ordered PbTe0.75Se0.25 (Pm-3m) by LAK → E_form -0.53 eV/atom
Nb2O5 (Pbam) by SevenNet-0+D3(BJ) (machine-learned potential) (remark: doubtful: it relaxed to a cell whose proportions differ from the given one's by over 8%) → E_form -2.45 eV/atom; vs expt.: Nb2O5 (high-temperature form, P2/m): formation enthalpy = -454 kcal/mol (298 K)
AlInO3 (R32) by DFT (r2SCAN) (remark: doubtful: it includes the strain energy of another functional's geometry) → E_form -2.46 eV/atom
Ga2TeSe (P-3m1) by DFT (LDA) (remark: doubtful: it includes the strain energy of another functional's geometry) → E_form -0.41 eV/atom
BeZn2S2Se (Imm2) by DFT (r2SCAN) → E_form -0.99 eV/atom
MoO2Br2 (Cc) by rev-vdW-DF2 → E_form -1.53 eV/atom; vs expt.: MoO2Br2 (phase not stated): formation enthalpy = -150.4 kcal/mol (298 K)
ordered ScSbSe1.5Te1.5 (Pm) by SevenNet-0 (machine-learned potential) → E_form -0.80 eV/atom
Hf3S5Se (P31m) by PET-OMAD-S+D3(BJ) (machine-learned potential) → E_form -1.65 eV/atom